Calculated properties

crystal; space group; theory; calculated density [g/cm3]; energy relative to competing phases [meV/atom]; cohesive energy per atom [eV/atom]
KNaO; P4/nmm; r2SCAN+rVV10; 2.72; -5; 2.94